{"formula": "reaction 3 Mo(CO)6(g) + SiH3CH3(g) → Mo3Si(s) + 18 CO(g) + H2(g) + CH4(g)", "xc": "ωB97M(2) with measured sublimation enthalpies and rev-vdW-DF2's formation energy of the solid", "remark": "the same calculation in ωB97M-V missed its lab check", "ΔH_298K for the reaction [eV]": 7.51}
{"formula": "H-terminated Ge(110) except at the reaction site", "case": "reaction Ga(CH3)3(g) → Ga(CH3)2* + CH3* (dissociative adsorption) at two bonded surface atoms (bare Ge and bare Ge), 1.36 nm² cell", "xc": "HSE06-D3(BJ)//r2SCAN+rVV10 with a ωB97M-V cluster correction", "remark": "not checked against measurements", "E_ads before reaction (negative = bound) [eV]": -0.66, "reaction energy relative to the separated reactants [eV]": -2.21}
{"formula": "gas-phase dissociation AlH2(NHMe)⁻ → AlH(NHMe)⁻ + H", "xc": "ωB97M-V//ωB97X-D3(BJ)", "remark": "not checked against measurements; the ion is at best metastable", "reaction energy for dissociation at 0 K [eV]": 2.40}
{"formula": "gaseous RuI2", "case": "name: ruthenium diiodide", "xc": "ωB97M-V//ωB97X-D3(BJ)", "remark": "not checked against measurements; a ground state's spin is unsure", "AIE [eV]": 9.08}
{"formula": "NH/RuSi(110), CsCl-type, Ru/Si-terminated surface", "case": "0.97 nm² cell", "xc": "r2SCAN+rVV10//rev-vdW-DF2", "remark": "not checked against measurements", "E_form per adsorbate (mean, 1.0 nm⁻², reference states NH3(g), H2(g)) [eV]": -0.11, "E_form per adsorbate (mean, 4.1 nm⁻², reference states NH3(g), H2(g)) [eV]": -0.24}
{"formula": "HfO2(001) (monoclinic, aminated, 3.8 bridging NH2 + 3.8 bridging OH per nm²)", "case": "O atom (in C5H7O2; bonded to C, and to 2 Hf of the surface) of reacted acetylacetone (enol) (split into C5H7O2 (on Hf) and H (on N)), coverage 0.95 per nm²", "xc": "r2SCAN ΔSCF on r2SCAN+rVV10 geometries", "remark": "not checked against measurements; the surface is metastable, as it has a lower form; other products may be lower", "O 1s BE shift (ref. C-bonded O in Hacac gas) [eV]": -0.57, "initial-state part of the O 1s shift (relative to O bonded to C in gaseous Hacac) [eV]": 0.81, "final-state (screening) part of the O 1s shift (relative to O bonded to C in gaseous Hacac) [eV]": -1.38}
{"formula": "attack of HF(aq) that breaks the Si–N bond of Si(OH)2F-NHSiH3 (a cluster representing silicon nitride)", "case": "3 further explicit waters, etchant at 1 mol/L, associative path", "xc": "r2SCAN-D4/SMD//B3LYP-D4", "remark": "this method missed its lab check; ωB97M-V's Si-N barriers are far below those from measured etch rates", "Gibbs free energy barrier at 25 °C (largest rise from the reactants or any preceding minimum) [kJ/mol]": 33.2, "log10 k (Eyring, per bond, k in s⁻¹, 25 °C, 1 M etchant)": 7.0}
{"formula": "SiH3N(C(CH3)(NCH3))(CH3) adsorbed on Sc/Si-terminated ScSi(010) (axes c < a < b)", "xc": "rev-vdW-DF2", "minimum adsorbate–surface N–Sc distance [Å]": 2.30, "minimum adsorbate–surface Si–Sc distance [Å]": 2.73, "minimum adsorbate–surface H–Sc distance [Å]": 1.98, "longest intra-adsorbate C-N bond length [Å]": 1.47, "C–C bond distance in the adsorbate [Å]": 1.50, "N–Si bond length in the adsorbate [Å]": 1.85}
{"formula": "amorphous indium gallium zinc oxide with an atomic ratio of In:Ga:Zn = 4:2:3", "case": "O atom (bonded to 1 Ga and 2 Zn; 2.65 Å from the defect) at interstitial H (charge -1; as H on metal; nearest metals Zn at 1.7 Å, In at 2.0 Å, Zn at 2.4 Å, Ga at 3.2 Å and In at 3.2 Å)", "xc": "r2SCAN meta-GGA", "remark": "such values missed their lab check; a learned potential made the glass; usually not the lowest form at this charge; the sign means little, as η is near 1", "¹⁷O quadrupole coupling C_Q (eQV_zz/h) [MHz]": 4.92, "quadrupolar asymmetry parameter ηQ": 0.96}
{"formula": "gaseous Pd(O2CH)2", "case": "name: bis(formato)palladium", "xc": "binary-encounter-Bethe (BEB) theory on Hartree-Fock orbitals with an ωB97M-V threshold", "remark": "not checked against measurements; Hartree-Fock's electronic state may differ from DFT's", "total electron-impact ionization cross section at the peak [Å²]": 13.2, "electron kinetic energy at the ionisation cross-section peak (E_peak) [eV]": 98}
{"formula": "neutral Be atom interacting with a neutral Ne atom in vacuum", "case": "lowest electronic state found, head-on collision, by centre-of-mass energy", "xc": "scalar-relativistic PBE0", "remark": "not checked against measurements", "r_min(E = 1000 eV) [Å]": 0.1995, "r_min(E = 3000 eV) [Å]": 0.1052}
{"formula": "Cu(acac)2 adsorbed on bare Cu(111)", "case": "coverage 0.67 per nm², intact", "xc": "r2SCAN+rVV10", "remark": "this method missed its lab check", "adsorption energy, defined as E(adsorbate/surface) − E(surface) − E(free adsorbate) [eV]": -1.94}
{"formula": "amorphous SiO2 surface with an OH density of 4.1 nm⁻²", "case": "reaction Ru(acac)2(CO)2 → Ru(acac)2(CO)* + CO (Ru(acac)2(CO)2 = bis(acetylacetonato)dicarbonylruthenium) at a full inhibitor layer of (dimethylamino)trimethylsilane (bound by SiMe3(NMe2) + H* → SiC3H9* + C2H7N; 2.8 per nm²), less one molecule per cell,, 1.45 nm² cell, gas at 10 Pa", "xc": "transition-state theory on r2SCAN+rVV10", "remark": "not checked against measurements; an unconfirmed saddle; crowded by its periodic images; one patch of a glass that a learned potential made; the slab has a lower form; with estimated vibrations", "base-10 logarithm of the Arrhenius A factor for reaction from the adsorbed precursor state in s⁻¹ at 250 °C": 11.0, "log10 of the forward rate constant from the adsorbed state (s⁻¹) at 250 °C": -8.6}
{"formula": "a vacancy of Ga in free-standing monolayer GaS", "xc": "HSE06 hybrid DFT", "equilibrium charge state at midgap [e]": -1, "most positive stable charge state [e]": 1, "lower limit of the stable charge-state range [e]": -1}
{"formula": "C_S defect in freestanding single-layer 2H-MoS2 at +2% biaxial strain", "xc": "r2SCAN+rVV10", "remark": "not checked against measurements", "formation energy when neutral (from graphite and α-S) [eV]": 3.87}
{"formula": "zero-bias junction of FE ZrO2(001) (Pca2_1) with B-terminated ZrB2(0001) on both sides", "case": "8 cation planes thick, AlB2-type ZrB2 strained to fit the film, abrupt single-domain model, polarization counted from cubic fluorite", "xc": "PBEsol with a finer k-mesh on r2SCAN+rVV10 geometries", "remark": "the same calculation in r2SCAN+rVV10 missed its lab check; includes any change in the interface's bonding", "electron barrier change ΔΦn upon polarization switching (away from the electrode minus toward it) [eV]": -0.12}
{"formula": "Si", "case": "Se_Si–Sb_Si pair, net spin 0 μB at charge +1 and 1 μB at charge 0", "xc": "DD-r2SCAN + one-dimensional multiphonon theory with HSE06 coupling", "remark": "it has rearranged away from the named sites; from an extrapolated curve; such values missed their lab check badly, and real capture can be far faster", "direct nonradiative multiphonon electron capture cross section at T = 300 K, initial charge state +1 [cm²]": 6.8e-15}
{"formula": "In single atom on suspended monolayer h-BN containing a four-atom vacancy cluster (B + 3 nearest neighbours)", "case": "where it lands, in a periodic sheet of 68 atoms", "xc": "r2SCAN+rVV10", "highest occupied level relative to vacuum on the atom side [eV]": -3.42, "E_LUMO − E_vac (atom side) [eV]": -2.59}
{"formula": "the aqueous cleavage of the Zn-O bond of Zn(OH)(H2O)2-OSn(OH)3 (a cluster model of an oxide of In, Ga, Zn or Sn, such as IGZO or ITO) by water", "case": "3 further explicit waters, in pure water, hydrolysis", "xc": "ωB97M-V/SMD//B3LYP-D4", "remark": "this method missed its lab check; the metal has fewer neighbors than in many solids, so may react far more easily than its film; the metal may hold too few waters; ωB97M-V's barriers on metals are below measured ones; forms with a further bridge, which can be much lower, were left out", "Gibbs free energy barrier at 25 °C (largest rise from the reactants or any preceding minimum) [kJ/mol]": 24.2, "lg(k/s⁻¹) per bond from Eyring theory in pure H2O at 25 °C": 8.5}
{"formula": "the gas-phase insertion Al(CH3)2Cl + SiCl2 → Al(SiCl2CH3)(CH3)Cl", "xc": "ωB97M-V//ωB97X-D3(BJ)", "ΔH of reaction at 298 K [kJ/mol]": -135.7, "reaction Gibbs energy ΔrG at 100 °C and 1 bar [kJ/mol]": -77.2, "reaction Gibbs energy ΔrG at 200 °C and 1 bar [kJ/mol]": -60.7, "reaction Gibbs energy ΔrG at 300 °C and 1 bar [kJ/mol]": -44.3, "reaction Gibbs energy ΔrG at 400 °C and 1 bar [kJ/mol]": -28.0}
{"formula": "amorphous Ga-Zn oxide (Ga:Zn = 2:1)", "case": "nearest metal to an H on metal at an O vacancy holding one H (charge +1)", "xc": "LAK ΔSCF on r2SCAN geometries", "remark": "not checked against measurements; a learned potential made the glass; some sites include a lasting rearrangement of the glass", "intersite spread in the chemical shift of the Ga 2p photoelectron binding energy (1σ, restricted to the 6 sites where that atom is Ga) [eV]": 0.48}
{"formula": "Rh", "case": "N_i diffusion, path: the lowest for long-range travel", "xc": "r2SCAN meta-GGA", "diffusion barrier [eV]": 1.26}
{"formula": "gaseous IrCp(OH2)", "case": "name: aqua(cyclopentadienyl)iridium", "xc": "binary-encounter-Bethe (BEB) theory on Hartree-Fock orbitals with an ωB97M-V threshold", "remark": "not checked against measurements; Hartree-Fock's electronic state may differ from DFT's; a ground state's spin is unsure", "total cross section for ionization by electron impact at 50 eV [Å²]": 20.7, "total cross section for ionization by electron impact at 70 eV [Å²]": 21.5, "total cross section for ionization by electron impact at 100 eV [Å²]": 20.7, "total cross section for ionization by electron impact at 200 eV [Å²]": 16.4, "total cross section for ionization by electron impact at 500 eV [Å²]": 9.66, "total cross section for ionization by electron impact at 1000 eV [Å²]": 5.86}
{"formula": "O-terminated TiN(111) (1 ML of O on the sites of the next N layer, with H on one third of the O atoms)", "case": "C atom (bonded to 3 H and Ga; one of 3 alike) of intact adsorbed GaMe3, coverage 1.08 per nm²", "xc": "r2SCAN ΔSCF on r2SCAN+rVV10 geometries", "remark": "its lab check passed, but had no case like this; an idealized termination; the hole is probably overscreened in this small cell", "C 1s XPS peak position on a Fermi-referenced binding-energy scale calibrated with one measured line [eV]": 284.02}